[r2SCAN+rVV10] amorphous HfO2 with 6.7 F per nm², tetrakis(dimethylamido)hafnium adsorbed, 1.19 nm² cell (remark: one patch of a glass that a learned potential made; the slab has a lower form): minimum Hf(molecule)–F(surface) distance = 2.25 angstrom, minimum N(molecule)–Hf(surface) distance = 2.38 angstrom, relative lengthening of the molecule's most elongated Hf-N bond upon adsorption = 8 %, net Bader charge on the adsorbed molecule = 0.20 e